| Compound | Case | Theory | Remark | Isotropic component of the ⁵⁷Fe A tensor [MHz] | Axial component T of the ⁵⁷Fe hyperfine tensor (A∥ = a_iso + 2T) [MHz] |
|---|---|---|---|---|---|
| hexagonal gallium mononitride | boron-iron pair (BGa–FeGa), charge 0, spin 5/2, about C1 symmetry, nucleus: Fe with 4 N at 1.95 to 2.02 Å, part of the defect and with the most spin | DFT-HSE06 | transition-metal guests' couplings missed their lab check; the orbital term is left out, and may be large | -15.3 | -0.16 |
| monoclinic gallium sesquioxide | iron-lithium pair (FeGa–LiGa), charge 0, spin 5/2, on the Ga site with 4 O at a mean 1.84 Å and the Ga site with 6 O at a mean 2.00 Å, about C1 symmetry, nucleus: Fe with 6 O at 1.73 to 2.11 Å, part of the defect and with the most spin | DD-PBE0 on HSE06 geometries | transition-metal guests' couplings missed their lab check; the orbital term is left out, and may be large | -15.1 | -3.33 |